DFT results

| crystal | space group | method | remark | result |
|---|---|---|---|---|
| Ti2TaSi2 | P4/mbm | r²SCAN | metallic, and in good metals electrons carry most of the heat | κe (Wiedemann–Franz, 300 K) 40 W/mK; K/μ 1.49; speed of longitudinal sound waves 6.76 km s⁻¹; transverse sound velocity 4.02 km s⁻¹; Debye velocity 4.45 km s⁻¹; Debye temperature 535 K; κph,min 1.3 W/mK |
| RhCu8 | I4/mmm | r²SCAN | metallic, and in good metals electrons carry most of the heat | κe (Wiedemann–Franz, 300 K) 160 W/mK; K/μ 3.15; speed of longitudinal sound waves 5.09 km s⁻¹; transverse sound velocity 2.40 km s⁻¹; Debye velocity 2.71 km s⁻¹; Debye temperature 354 K; κph,min 1.1 W/mK |
| BaCaIr2N2 | P-4m2 | r²SCAN | metallic, and in good metals electrons carry most of the heat | κe (Wiedemann–Franz, 300 K) 150 W/mK; K/μ 2.18; speed of longitudinal sound waves 4.71 km s⁻¹; transverse sound velocity 2.51 km s⁻¹; Debye velocity 2.81 km s⁻¹; Debye temperature 316 K; κph,min 0.77 W/mK |
| Sr2Zn2Al | Immm | r²SCAN | metallic, and in good metals electrons carry most of the heat | electronic thermal conductivity at 300 K from the Wiedemann–Franz law (PBEsol) 19 W/mK; K/μ 1.61; speed of longitudinal sound waves 3.84 km s⁻¹; transverse sound velocity 2.24 km s⁻¹; Debye velocity 2.48 km s⁻¹; Debye temperature 248 K; κph,min 0.52 W/mK |
| MgNiPdIn | F-43m | r²SCAN | metallic, and in good metals electrons carry most of the heat | κe (Wiedemann–Franz, 300 K) 100 W/mK; K/μ 3.41; speed of longitudinal sound waves 4.56 km s⁻¹; transverse sound velocity 2.09 km s⁻¹; Debye velocity 2.36 km s⁻¹; Debye temperature 282 K; κph,min 0.78 W/mK |
| Nb5Si3B | P6_3/mcm | r²SCAN | metallic, and in good metals electrons carry most of the heat | κe (Wiedemann–Franz, 300 K) 19 W/mK; K/μ 1.56; speed of longitudinal sound waves 7.52 km s⁻¹; transverse sound velocity 4.42 km s⁻¹; Debye velocity 4.90 km s⁻¹; Debye temperature 594 K; κph,min 1.5 W/mK |
| ZrZn3 | P6_3/mmc | r²SCAN | metallic, and in good metals electrons carry most of the heat | κe (Wiedemann–Franz, 300 K) 22 W/mK; K/μ 2.74; speed of longitudinal sound waves 4.73 km s⁻¹; transverse sound velocity 2.34 km s⁻¹; Debye velocity 2.63 km s⁻¹; Debye temperature 311 K; κph,min 0.83 W/mK |
| Pd5InS | P4/mmm | r²SCAN | metallic, and in good metals electrons carry most of the heat | κe (Wiedemann–Franz, 300 K) 18 W/mK; K/μ 3.82; speed of longitudinal sound waves 4.52 km s⁻¹; transverse sound velocity 1.99 km s⁻¹; Debye velocity 2.25 km s⁻¹; Debye temperature 267 K; κph,min 0.75 W/mK |
| HfTi3N4 | Cmmm | r²SCAN | metallic, and in good metals electrons carry most of the heat | κe (Wiedemann–Franz, 300 K) 33 W/mK; K/μ 1.51; speed of longitudinal sound waves 8.30 km s⁻¹; transverse sound velocity 4.92 km s⁻¹; Debye velocity 5.45 km s⁻¹; Debye temperature 752 K; κph,min 2.2 W/mK |
| Ni2InP | Pmmn | r²SCAN | metallic, and in good metals electrons carry most of the heat | electronic thermal conductivity at 300 K from the Wiedemann–Franz law (PBEsol) 32 W/mK; K/μ 2.80; speed of longitudinal sound waves 5.04 km s⁻¹; transverse sound velocity 2.48 km s⁻¹; Debye velocity 2.78 km s⁻¹; Debye temperature 341 K; κph,min 0.94 W/mK |
| Y2ScZrP4 | P2/m | r²SCAN | metallic, and in good metals electrons carry most of the heat | κe (Wiedemann–Franz, 300 K) 43 W/mK; K/μ 1.44; speed of longitudinal sound waves 6.80 km s⁻¹; transverse sound velocity 4.08 km s⁻¹; Debye velocity 4.52 km s⁻¹; Debye temperature 491 K; κph,min 1.1 W/mK |
| CeRh3 | Pm-3m | r²SCAN | metallic, and in good metals electrons carry most of the heat | κe (Wiedemann–Franz, 300 K) 55 W/mK; K/μ 2.46; speed of longitudinal sound waves 5.02 km s⁻¹; transverse sound velocity 2.58 km s⁻¹; Debye velocity 2.89 km s⁻¹; Debye temperature 339 K; κph,min 0.88 W/mK |